{"formula": "Ga6PSb5", "sg": "Pmmm", "case": "on the lattice of In6PSb5", "xc": "SCAN+rVV10", "remark": "doubtful: the cells may differ in a second way, such as a distortion that only some of them made, so their differences needn't come from the stated change", "density of states within about 0.4 eV of the Fermi energy [states/eV per atom]": 0.447}